Calculations on Sr2EuAl (P4mm, tetragonal) with DFT (PBEsol) (remark: without LO-TO splitting) yield a highest phonon wavenumber at q = 0 (without LO–TO splitting) of 193 cm-1.

With r2SCAN meta-GGA, we obtain for LaCu5F8 (I-4m2, tetragonal) a theoretical band gap of 1.04 eV.

With r2SCAN meta-GGA, we obtain for Sr2Fe2OS2Cl2 (I4/mmm, tetragonal) (ε_[001] = +2%, uniaxial) an average transverse strain of -0.312 %.

Calculations on Sc2NiPd (P4/mmm, tetragonal) with MACE-MPA-0 (machine-learned potential) yield a single-crystal elastic constant C44 of 40.23 GPa, a Poisson's ratio ν_H in the Hill approximation of 0.330, a longitudinal wave speed c_L in a polycrystal of 5.033 km/s, a transverse elastic wave velocity in the polycrystal of 2.538 km/s and a Debye temperature from elastic wave velocities of 329.5 K.

With SG4, we obtain for Ti3Pt2Ga (P4/mmm) an atomic volume of 15.0 Å³/atom.

When unstrained ZnSnP2 (I-42d) is measured, the band gap is 1.45 eV (298 K). Calculations on ordered chalcopyrite zinc tin phosphide (ε_[001] = +1.6%, uniaxial) with HSE06 hybrid DFT yield a theoretical band gap of 1.60 eV.

With PBEsol+D3, we obtain for wurtzite cadmium sulfide (ε_biax = +4.5% in the (0001) plane, all other strains zero) an elastic strain energy of 42.58 meV per atom and an average in-plane normal stress (+ tensile, − compressive) of 5.641 GPa.

With r2SCAN+D4, we obtain for Ca6Se4S (C2, monoclinic) (remark: doubtful) a reciprocal of the direction-averaged inverse hole effective mass of 2.179 m₀.

With PET-MAD-S 1.6 (machine-learned potential), we obtain for Ti2Ru2C3N (Cmmm) an atomic volume of 10.1 Å³/atom.

With r2SCAN+D3(BJ), we obtain for 1T-PdSe2 (P-3m1) a min. optical phonon freq. at Γ (imag. as negative) of 125.2 cm-1.

With Stillinger-Weber (force field), we obtain for Zn2SSe (I-42d, tetragonal) a min. optical phonon freq. at Γ (imag. as negative) of 123.7 cm-1.

Calculations on NbWTa2Si4 (Pmm2) with r2SCAN meta-GGA yield a mass density of 9.928 g/cc, an average nearest-neighbor distance of 2.582 Å, an a-axis length of 2.951 Å, a b lattice parameter of 7.617 Å, a lattice parameter c of 5.589 Å and a mean distance between the tantalum site and the 12 closest atoms of 2.865 Å.

Calculations on In2CdF4 (I4/mmm) (+1.2% biaxial strain in the (001) plane) with r2SCAN+rVV10 yield an elastic strain energy of 1.641 meV per atom and an average in-plane normal stress (+ tensile, − compressive) of 1.339 GPa.

With r2SCAN meta-GGA, we obtain for Zn4S3Se (P3m1, trigonal) (remark: without LO-TO splitting) a highest phonon wavenumber at q = 0 (without LO–TO splitting) of 337 cm-1.

With r2SCAN+D3(BJ), we obtain for IrIn6 (P4/mmm, tetragonal) (-3% equibiaxial strain in (001)) a DOS near E_F (about ±0.2 eV) of 0.449 states/eV per atom and an average in-plane normal stress (+ tensile, − compressive) of -2.849 GPa.

Calculations on indium monoselenide (InSe) (I4/mcm, tetragonal) with N12 yield a highest phonon frequency at q = 0 for the cell used in the calculation of 227.8 cm-1.